First-principles data

DFT-HSE06 predicts that a Si vacancy with added 3 H near the interface of pseudomorphic Si0.75Ge0.25 on Si(001) (at a depth of 3.4 Å in the Si0.75Ge0.25 from interface 1) (remark: one site in one model; a nearby site is lower; a lower state of another sort isn't counted; not checked against measurements) has a total detachment energy of 3 H to free atoms at unchanged charge state 0 of 8.77 eV, a total detachment energy of 3 H to free atoms at unchanged charge state -1 of 8.73 eV and an E_bind (positive = bound) referenced to 3 H atoms in vacuum, EF = EV of Si0.75Ge0.25 of 8.81 eV. DFT-r2SCAN predicts that a Si vacancy with added 3 H near the interface of SiO2 on 4H-SiC(11-20) (interface 1, depth 2.3 Å on the 4H-SiC side) (remark: one site in one model; not checked against measurements) has a binding energy (positive if bound) relative to 3 free H atoms (Fermi level at the CBM of 4H-SiC) of 11.59 eV.